cubic zinc telluride, substitutional Hf on the Zn site (Hf_Zn), doped with 12.5% hafnium | r²SCAN | net spin magnetic moment per cell 1.969 μB | maximum local spin moment 0.976 μB
CaAl2S2Se2 in Cccm, neutral Ca vacancy (V_Ca), periodic cell with 56 atoms | r²SCAN (remark: doubtful) | net spin magnetic moment per cell 0.498 μB | maximum local spin moment 0.039 μB
MnHfF6 in Fm-3m, substitutional Nb on the Hf site (Nb_Hf), 1-in-4 replacement | PBEsol+SOC (remark: doubtful) | net spin magnetic moment per cell 19 μB | maximum local spin moment 4.578 μB | maximum absolute local orbital moment 0.409 μB
ordered Mg0.5Zn0.5O in Cm, neutral Mg vacancy (V_Mg) (site 1 of 3), periodic cell with 36 atoms | rSCAN | net spin magnetic moment per cell 2 μB | maximum local spin moment 0.306 μB
Rb5CoTeO2 in P4/mmm, neutral Rb vacancy (13-fold site), 36-atom cell | LDA | net spin magnetic moment per cell 8.999 μB | maximum local spin moment 1.876 μB
tetragonal magnesium orthotitanate, substitutional Sb on the Mg site (Sb_Mg) (4-fold site), 1-in-8 replacement | vdW-DF-cx | net spin magnetic moment per cell 1 μB | maximum local spin moment 0.398 μB
Cs2MoCl4I2 in I4/mmm, neutral Cs vacancy (V_Cs), periodic cell with 36 atoms | BEEF-vdW | net spin magnetic moment per cell 7 μB | maximum local spin moment 1.491 μB
NaBiTi2O6 in R3, neutral Bi-on-Na antisite, 40-atom cell | GGA-PBEsol (remark: doubtful) | net spin magnetic moment per cell 0.378 μB | maximum local spin moment 0.069 μB
magnesium orthosilicate (Mg2SiO4) in Fddd, substitutional Ga on the Si site (Ga_Si), 1-in-4 replacement | r²SCAN | net spin magnetic moment per cell 1 μB | maximum local spin moment 0.130 μB
Rb5AgO2Te in P4/mmm, Zn substituting for Ag, 1 in 4 | r²SCAN | net spin magnetic moment per cell 0.926 μB | maximum local spin moment 0.023 μB
ordered Sc0.625Al0.375N in P4mm, neutral Al vacancy (V_Al) (site 2 of 2), periodic cell with 32 atoms | r2SCAN+SOC (remark: doubtful: the moment doesn't fit the electron count, so bands are partly filled on this k-mesh) | net spin magnetic moment per cell 2.48 μB | maximum local spin moment 0.491 μB | maximum absolute local orbital moment 0.001 μB
Tl2InBiBr6 in R3, Cd substituting for Tl (site 2 of 2), 1 in 8 | r²SCAN | net spin magnetic moment per cell 1 μB | maximum local spin moment 0.438 μB